Simulation summary

crystal  case  theory  remark  result
HfNBr* → HfBr* + N* on the Hf/N-terminated HfN(100) surface  -  r2SCAN+rVV10//rev-vdW-DF2  this method puts whole depositions too far uphill  reaction energy (each species adsorbed separately) 2.80 eV
dissociation of adsorbed Al(CH₃CH(CH₂)CH₃)2F into adsorbed Al(CH₃CH(CH₂)CH₃)2 and F on Al-terminated NiAl(100)  -  r2SCAN+rVV10//rev-vdW-DF2  this method puts whole depositions too far uphill  reaction energy (each species adsorbed separately) 0.06 eV
bond cleavage in adsorbed MoOI₄ yielding MoOI₃* + I* on the Mo/Si termination of tetragonal MoSi₂(110)  -  rev-vdW-DF2  this method puts whole depositions too far uphill  reaction energy (each species adsorbed separately) -0.52 eV
otherwise H-covered Ge(001)-2×1  reaction SnCl4(g) → SnCl3* + Cl* (dissociative adsorption) at the two atoms of one dimer (bare Ge and bare Ge), 2.56 nm² cell  RPBE//r2SCAN+rVV10  not checked against measurements  reaction energy (from the separated reactants to the product) -1.41 eV
*SiBr₃CH₃ → *SiBr₂CH₃ + *Br on Mo₅Si₃(110) (Si-terminated)  -  RPBE//rev-vdW-DF2  not checked against measurements; an adsorbed state has a lower form, perhaps behind a barrier  reaction energy (each species adsorbed separately) -0.93 eV
the reaction Si3H8* → SiH3SiH2* + SiH3* on Ru/Si-terminated CsCl-type RuSi(110) precovered with 6.2 CO per nm²  0.97 nm² cell  rev-vdW-DF2  not checked against measurements; it may split as it lands  reaction energy (each species adsorbed separately) -1.13 eV
the reaction AlH2(N(CH3)3)* → AlH2* + N(CH3)3* on Al/Cu-terminated η2-CuAl(001) (axes b < c < a)  -  RPBE//rev-vdW-DF2  this method puts whole depositions too far uphill  reaction energy (each species adsorbed separately) 0.15 eV
reaction Rh(cyclo[CCHCHCHCH])* → Rh* + cyclo[CCHCHCHCH]* on Si-terminated MnP-type RhSi(011) (axes b < a < c) precovered with 15.2 Si per nm²  surface cell area 1.58 nm²  r2SCAN+rVV10//rev-vdW-DF2  this method puts whole depositions too far uphill; the surface itself rearranges; an adsorbed state may be short-lived  reaction energy (each species adsorbed separately) 0.59 eV